DFT results

crystal  space group  theory  result
rhombohedral Ba2IrAl  R3m, #160  r2SCAN  lattice parameter a 4.364 Å; lattice parameter c 27.19 Å; D_calc 5.487 g/cm3; average distance from each atom to its closest neighbor 2.954 Å; mean Al–neighbor distance (3 nearest neighbors) 2.519 Å
tetragonal ZrPd5Ag2  I4/mmm, #139  r2SCAN  lattice parameter a 4.067 Å; lattice parameter c 15.53 Å